Calculated properties

We ran r2SCAN+rVV10 on TiOF2 [C2221] (at 600 K) and found that its median v$_{g}$ (heat carriers, highest-κ direction) is 3.1 km/s and its τ$_{median}$ of heat carriers along the axis of largest κ is 1.5 ps.
We ran r2SCAN+rVV10 on SiTe$_{2}$ (silicon ditelluride) [P2$_{1}$/c] (absolute temperature 300 K) and found that its median v$_{g}$ (heat carriers, highest-κ direction) is 0.96 km/s and its τ$_{median}$ of heat carriers along the axis of largest κ is 14 ps.
We ran r2SCAN+rVV10 on MgGa$_{2}$Se$_{2}$S$_{2}$ [R$\bar{3}$m] (absolute temperature 300 K) and found that its median v$_{g}$ (heat carriers, highest-κ direction) is 2.0 km/s and its τ$_{median}$ of heat carriers along the axis of largest κ is 29 ps.
We ran r2SCAN+rVV10 on Ta$_{2}$Sb$_{2}$S$_{7}$ [Imm2] (absolute temperature 600 K) and found that its median heat-carrier speed in the least thermally conductive direction is 1.5 km/s and its median τ$_{ph}$ (heat carriers, lowest-κ direction) is 34 ps.